Simulation summary

Formula, Symmetry, Method, Result
Ca8Mg2Ga, #12, r2SCAN, Mg atomic magnetic moment μ(Mg) 0.06 μ_B; Ga atomic magnetic moment μ(Ga) 0.09 μ_B
Ca2LaCo4Ga2, #12, r2SCAN, Ca atomic magnetic moment μ(Ca) -0.08 μ_B; La atomic magnetic moment μ(La) -0.12 μ_B
NbNi3Se4, #215, r2SCAN, Ni atomic magnetic moment μ(Ni) 0.80 μ_B; Se atomic magnetic moment μ(Se) 0.10 μ_B
KMgNpCl6, #163, r2SCAN+U, Np atomic magnetic moment μ(Np) 3.71 μ_B